high-pressure orthorhombic iron tetraphosphide by PBEsol → E_form -0.5 eV atom⁻¹
Hf2LuCo9 (R-3m) by PBEsol → E_form -0.3 eV atom⁻¹
CuYF6 (R-3, #148) by r2SCAN → E_form -3.0 eV atom⁻¹
CsCl-type calcium telluride by r2SCAN → E_form -1.6 eV atom⁻¹; vs measured: CaTe (NaCl type, Fm-3m): formation enthalpy = -65 kcal/mol, or -1.41 eV/atom (298 K)
ordered Hg0.8Mg0.2Se0.8Te0.2 (Imm2, #44) by LDA (remark: doubtful: it includes the strain energy of another functional's geometry) → E_form -0.3 eV atom⁻¹
AlTlZn2Cl4 (Cm, #8) by SCAN+rVV10 (remark: doubtful: it includes the strain energy of another functional's geometry) → E_form -1.0 eV atom⁻¹
VAg2 (Immm) by PBEsol (remark: not the ground state; doubtful) → E_form 0.4 eV atom⁻¹
CrBaF6 (Fm-3m, #225) by PBEsol → E_form -3.0 eV atom⁻¹
MgHg2Se3 (P-3m1) by SCAN+rVV10 → E_form -0.5 eV atom⁻¹
AgH4WNTe4 (I-4) by LDA (remark: doubtful: it includes the strain energy of another functional's geometry) → E_form -0.1 eV atom⁻¹
Mn3Ba2O5 (Immm, #71) by r2SCAN → E_form -2.3 eV atom⁻¹
Ti2InAl (P4/mmm) by PBEsol → E_form -0.3 eV atom⁻¹
Mo3S2Te4 (P3m1, #156) by LDA (remark: doubtful: it includes the strain energy of another functional's geometry) → E_form -0.4 eV atom⁻¹
BiSnIn (Fddd, #70) by SG4 (remark: doubtful: it includes the strain energy of another functional's geometry) → E_form 0.0 eV atom⁻¹
GaLaO (P4/nmm, #129) by LDA (remark: doubtful: it includes the strain energy of another functional's geometry) → E_form -2.2 eV atom⁻¹
KAsH4 (C2, #5) by WC (remark: doubtful: it includes the strain energy of another functional's geometry) → E_form 0.0 eV atom⁻¹
PdPbBN (P4/nmm, #129) by LDA (remark: doubtful: it includes the strain energy of another functional's geometry) → E_form -0.1 eV atom⁻¹
Ba2MgMoO6 (Fm-3m) by HSE06 → E_form -2.7 eV atom⁻¹
Fe2MoCrTi4 (P4/mmm, #123) by LAK (remark: doubtful: it includes the strain energy of another functional's geometry) → E_form 0.2 eV atom⁻¹
VTa2SiC4 (P3m1, #156) by PET-OMat-S (machine-learned potential) → E_form 0.0 eV atom⁻¹
Ni2PtWGe2 (P4mm, #99) by PET-OMat-S (machine-learned potential) → E_form -0.1 eV atom⁻¹
Ni2Cu5 (R-3m) by optPBE-vdW → E_form 0.0 eV atom⁻¹
Bi2Hf6As (P-62m, #189) by PBEsol → E_form -0.4 eV atom⁻¹
lithium borocarbide (P63/mmc, #194) by PBEsol → E_form -0.4 eV atom⁻¹